DFT results

| Compound | Symmetry | Method | Remark | Mixing enthalpy with respect to P21/c BaSnO2 and P21/c SrSnO2 [meV/atom] |
|---|---|---|---|---|
| BaSr3Sn4O8 | P1 | SevenNet-l3i5+D3(BJ) (machine-learned potential) | doubtful: the cell and its end members may not have kept one structure | 5.904 |